Computed values

Calculations on OCCH2CC(O)O(ads) → CCH2CC(O)O(ads) + O(ads) on the Ir(100) surface with r2SCAN+rVV10//rev-vdW-DF2 (remark: not checked against measurements) yield a reaction energy with each species adsorbed separately of -0.18 eV.

With rev-vdW-DF2, we obtain for Ni(PF3)2* → Ni(PF3)* + PF3* on Al-terminated Ni2Al3(10-11) (remark: this method puts whole depositions too far uphill; an adsorbate has partly split) a reaction energy with each species adsorbed separately of -0.39 eV.

Calculations on Rh(CH2CHCHCH2)(ads) → Rh(ads) + CH2CHCHCH2(ads) on Rh(100) with r2SCAN+rVV10//rev-vdW-DF2 (remark: this method puts whole depositions too far uphill) yield a reaction energy with each species adsorbed separately of -0.14 eV.

With HSE06-D3(BJ)//r2SCAN+rVV10, we obtain for the etch step (*Ge)SiH2F → *GeF + SiH2(g) (SiH2 leaving) on hydrogen-terminated germanium (111) with one Ge-H bond per top-layer atom (1.25 nm² cell) (remark: r2SCAN+rVV10 missed its lab check on desorption; other bonds change too) a reaction energy for infinitely separated products of 3.88 eV.

With rev-vdW-DF2, we obtain for bromine loss from adsorbed SiBr4 (SiBr4* → SiBr3* + Br*) on the Mo/Si-terminated (110) slab of tetragonal MoSi2 (remark: not checked against measurements) a reaction energy with each species adsorbed separately of -0.60 eV.

Calculations on the reaction Ti(CH3CH(CH3)O)3(CH3C(CH3)O)* → Ti(CH3CH(CH3)O)3* + CH3C(CH3)O* on Si/Ti-terminated Ti5Si3(0001) with RPBE//rev-vdW-DF2 (remark: this method puts whole depositions too far uphill; the program warned about an electronic state) yield a reaction energy with each species adsorbed separately of -1.70 eV.

With RPBE//rev-vdW-DF2, we obtain for SiH4* → SiH3* + H* on Co/Si-terminated CoSi(100) with 1.3 iPr-amd per nm² (1.56 nm² cell, iPr-amd: N,N'-diisopropylacetamidinate) (remark: not checked against measurements; it may split as it lands) a reaction energy with each species adsorbed separately of -0.47 eV.

With RPBE//rev-vdW-DF2, we obtain for the reaction Al(Cp)* → Al* + (Cp)* on Al/Cu-terminated η2-CuAl(001) (axes b < c < a) (remark: this method puts whole depositions too far uphill) a reaction energy with each species adsorbed separately of -0.02 eV.